formula; symmetry; functional; formation energy [eV per atom]; expt.
TiO; P-62m; DFT-PBEsol; -2.69; TiO (cubic, Fm-3m): formation enthalpy = -519.7 kJ/mol (298 K)